Task: estimate the PBEsol result for GaIn8Mg6 [R-3] (remark: without LO-TO splitting).
Answer: highest zone-center phonon 245 cm-1

Q: What does PBEsol give for GaAuSr4 [P4/mmm] (remark: without LO-TO splitting)?
A: The highest zone-center phonon is 122 cm-1.

Task: estimate the PBEsol result for Mo6Ta [R-3] (remark: without LO-TO splitting).
Answer: highest zone-center phonon 249 cm-1

Q: What does MACE-MPA-0 (machine-learned potential) give for GaNi8Pt2 [C2/m] (remark: without LO-TO splitting)?
A: The highest zone-center phonon is 235 cm-1.

Q: What does PBEsol give for Al5Co4Mn [P4/mmm] (remark: without LO-TO splitting)?
A: The highest zone-center phonon is 417 cm-1.

Q: What does PET-OMAD-S (machine-learned potential) give for Zn5SrBa4 [P4/mmm] (remark: without LO-TO splitting)?
A: The highest zone-center phonon is 115 cm-1.

Task: estimate the PBEsol result for HgCd4S3Te2 [Cm] (remark: without LO-TO splitting).
Answer: highest zone-center phonon 278 cm-1

Task: estimate the PBEsol result for InPd2Sr [P63/mmc] (remark: without LO-TO splitting).
Answer: highest zone-center phonon 189 cm-1

Task: estimate the PBEsol result for TiScGe4 [Amm2] (remark: without LO-TO splitting).
Answer: highest zone-center phonon 284 cm-1

Task: estimate the r2SCAN result for CoFe7 [P-6m2] (remark: without LO-TO splitting).
Answer: highest zone-center phonon 339 cm-1

Task: estimate the PBEsol result for Al5Ni4Ru [C2/m] (remark: without LO-TO splitting).
Answer: highest zone-center phonon 385 cm-1

Task: estimate the SevenNet-l3i5 (machine-learned potential) result for InAgLaSr [F-43m] (remark: without LO-TO splitting).
Answer: highest zone-center phonon 103 cm-1

Task: estimate the MACE-MPA-0 (machine-learned potential) result for Al3RhIr2Zr3 [P-62m] (remark: without LO-TO splitting).
Answer: highest zone-center phonon 307 cm-1

Task: estimate the SevenNet-0 (machine-learned potential) result for SnCuBa [C2/m] (remark: doubtful: it relaxed to a cell whose proportions differ from the given one's by over 8%; without LO-TO splitting).
Answer: highest zone-center phonon 175 cm-1

Task: estimate the PET-OMAD-S (machine-learned potential) result for Ga3RhLa [I4mm] (remark: without LO-TO splitting).
Answer: highest zone-center phonon 237 cm-1

Q: What does PBEsol give for Al3AuRu2 [P4/mmm] (remark: without LO-TO splitting)?
A: The highest zone-center phonon is 414 cm-1.

Q: What does SevenNet-l3i5 (machine-learned potential) give for GaFeRuHf [F-43m] (remark: without LO-TO splitting)?
A: The highest zone-center phonon is 164 cm-1.

Task: estimate the MACE-MPA-0 (machine-learned potential) result for Hg2CdSeTe2 [Imm2] (remark: without LO-TO splitting).
Answer: highest zone-center phonon 149 cm-1

Q: What does PET-MAD-S 1.6 (machine-learned potential) give for Rh5Sc6Ge [Immm] (remark: without LO-TO splitting)?
A: The highest zone-center phonon is 295 cm-1.

Q: What does PET-OMat-S (machine-learned potential) give for Al12Ru [Im-3] (remark: without LO-TO splitting)?
A: The highest zone-center phonon is 353 cm-1.

Task: estimate the PBEsol result for VCr7 [I4/mmm] (remark: without LO-TO splitting).
Answer: highest zone-center phonon 350 cm-1

Q: What does MACE-MPA-0 (machine-learned potential) give for Au2PdLa3Mg3 [P-62m] (remark: without LO-TO splitting)?
A: The highest zone-center phonon is 224 cm-1.

Task: estimate the PBEsol result for MgK2GeSe4 [I-42m] (remark: without LO-TO splitting).
Answer: highest zone-center phonon 305 cm-1

Task: estimate the MACE-MPA-0 (machine-learned potential) result for Cu9Ag [Pmmm] (remark: without LO-TO splitting).
Answer: highest zone-center phonon 228 cm-1